First-principles data

Calculations on W4ZnMg3N8 [C2/m] with N12 (remark: doubtful: it includes the strain energy of another functional's geometry) yield a mixing energy relative to MgWN2 and ZnWN2 in the P63/mmc structure of -0.773 meV atom⁻¹.